Within r2SCAN meta-GGA, the (0001) twist grain boundary (Σ7) of pure Ru is found to have a grain-boundary energy γ_GB of 1.181 J/m^2, a volume expansion per unit boundary area of 0.120 Å and a specific grain boundary resistance of 0.615 fΩ m².
B_Si at the a-Ti₀.₅₀Si₀.₅₀/Si contact (plane 2, site 1, 4 Si neighbours, sample 23) was studied in r2SCAN (our DFT code, on VASP's structure), where its bulk-to-site segregation energy equals -0.61 eV and its Φ_Bn shift equals 0.170 eV.